Simulation summary

When a Zn atom (bonded to 4 O; 3.90 Å from the defect) at an O vacancy holding two H (charge 0; as two H on metals; the missing O was bonded to 4 In; nearest metals In at 1.7 Å, In at 2.4 Å, In at 2.4 Å, In at 2.8 Å and Zn at 3.7 Å) in amorphous ternary oxide containing indium and zinc in a mole ratio of 2 to 1 is calculated with r²SCAN (remark: such values missed their lab check; a learned potential made the glass; includes a lasting rearrangement of the glass), the ⁶⁷Zn C_Q is -14.1 MHz and the ηQ is 0.42.